DFT results

BH2 adsorbed on Ir(111) precovered with 1.9 acac per nm², 1.61 nm² cell, acac: acetylacetonate
functional: r2SCAN+rVV10//rev-vdW-DF2
remark: the same calculation in rev-vdW-DF2 missed its lab check on clean surfaces; the clean surface's cell may differ in width
adsorption energy relative to that on the clean surface (positive = destabilized): 0.12 eV